Simulation summary

According to DFT (r2SCAN), RbBe2F5 (C2) has an ε∞ of 1.84, a frequency of the lowest Γ-point optical mode of 58 1/cm, a max. Gamma-point phonon frequency (incl. LO/TO splitting) of 1050 1/cm and an average frequency ω_avg of the polar lattice vibrations of 110 1/cm. At the DFT (r2SCAN) level, WOBr3 (Immm) shows an ε∞ of 6.46. According to DFT (r2SCAN), K2TeSe4 (C2/m) has an ε∞ of 7.86. According to DFT (r2SCAN), Rb2LiCl3 (P4/nmm) has an ε∞ of 2.49. At the DFT (r2SCAN) level, La2BeO4 (Pnma) shows an ε∞ of 3.86, a frequency of the lowest Γ-point optical mode of 40 1/cm, a max. Gamma-point phonon frequency (incl. LO/TO splitting) of 852 1/cm and an average frequency ω_avg of the polar lattice vibrations of 169 1/cm. According to DFT-PBEsol, β-SrCN2 (R-3m) has an ε∞ of 3.25, a frequency of the lowest Γ-point optical mode of 202 1/cm, a max. Gamma-point phonon frequency (incl. LO/TO splitting) of 2165 1/cm and a frequency ω for in-phase motion of strontium and its periodic copies of 138 1/cm. According to DFT (r2SCAN), K2TiO2F2 (Fmm2) has an ε∞ of 3.21. According to DFT (r2SCAN), Zr3TiO8 (Fmm2) has an ε∞ of 5.26, a frequency of the lowest Γ-point optical mode of 89 1/cm, a max. Gamma-point phonon frequency (incl. LO/TO splitting) of 801 1/cm and an average frequency ω_avg of the polar lattice vibrations of 125 1/cm. According to DFT (r2SCAN), LiTlMoO4 (R3) has an ε∞ of 3.24, a frequency of the lowest Γ-point optical mode of 41 1/cm and a max. Gamma-point phonon frequency (incl. LO/TO splitting) of 938 1/cm. At the DFT (r2SCAN) level, Sm3SbO7 (Amm2) shows an ε∞ of 4.07, a frequency of the lowest Γ-point optical mode of 64 1/cm, a max. Gamma-point phonon frequency (incl. LO/TO splitting) of 789 1/cm and an average frequency ω_avg of the polar lattice vibrations of 119 1/cm. According to DFT (r2SCAN), Na3InCl4 (R3m) has an ε∞ of 3.50, a frequency of the lowest-lying optical mode of 33 1/cm, a max. Gamma-point phonon frequency (incl. LO/TO splitting) of 225 1/cm and a frequency ω for in-phase motion of sodium and its periodic copies of 111 1/cm. At the DFT (r2SCAN) level, TaWO5(ClO2) (P-1) shows an ε∞ of 4.28, a frequency of the lowest Γ-point optical mode of 46 1/cm, a max. Gamma-point phonon frequency (incl. LO/TO splitting) of 992 1/cm, a total hyperbolic bandwidth of 748 1/cm and a wavenumber of the lowest infrared-active vibration of 67 1/cm. At the DFT (r2SCAN) level, RbSbSe2 (C2/c) shows an ε∞ of 5.59. According to DFT (r2SCAN), LiAuO2 (C2/m) has an ε∞ of 5.49. According to DFT (r2SCAN), Bi2O3 (C2/m) has an ε∞ of 6.59, a frequency of the lowest-lying optical mode of -110 1/cm and a max. Gamma-point phonon frequency (incl. LO/TO splitting) of 566 1/cm. According to DFT-PBE, TaO2(ClO2) (P2_1) has an ε∞ of 3.87, a frequency of the lowest Γ-point optical mode of 47 1/cm, a max. Gamma-point phonon frequency (incl. LO/TO splitting) of 909 1/cm, a total hyperbolic bandwidth of 570 1/cm and a wavenumber of the lowest infrared-active vibration of 49 1/cm.